Calculated properties

Within r2SCAN meta-GGA, Ca2N2NiRh (Pmmm) is found to have a calculated energy band gap of 0.00 eV.
Within r2SCAN+rVV10, HgSe3Si (P42/mnm) is found to have a calculated energy band gap of 1.60 eV.
Within r2SCAN meta-GGA, GePtTa (Pnma) is found to have a calculated energy band gap of 0.00 eV.
CrH4Ti (P4/mmm) was studied in r2SCAN meta-GGA, where its calculated energy band gap equals 0.00 eV.
CdH (cadmium monohydride) (F-43m) was studied in r2SCAN meta-GGA, where its calculated energy band gap equals 0.00 eV.
Within r2SCAN meta-GGA, Ag5Cd8Pd3 (P4/mmm) is found to have a calculated energy band gap of 0.00 eV.
Ca2Nb2O7 (calcium pyroniobate) (P21) was studied in evGW0, where its calculated energy band gap equals 5.37 eV. Measurements on Ca2Nb2O7 (phase not stated) find a band gap of 4.3 eV (powder).
Within r2SCAN meta-GGA, Li2SiF6 (lithium fluorosilicate) (P321) is found to have a calculated energy band gap of 9.58 eV.